Computed values

Q: What does ωB97M-V/SMD//B3LYP-D4 with no outer waters give for the aqueous [Ru(CH2N5)2(H2O)4] complex (octahedral, singlet, ligand bound by 2 ring N; ligand, in any protonation state: 5-aminotetrazolate)?
A: The E_HOMO is -7.633 eV, the LUMO energy level (E_LUMO, potentially a diffuse state) is 0.684 eV, the continuum-model energy of solvation is -180.6 kJ mol⁻¹ and the dipole moment is 14.85 D.